Si: the Si(001) surface with 1 Ge and 2 Si added, structure 4d9f92 / r²SCAN / energy relative to the starting structure: -0.41 eV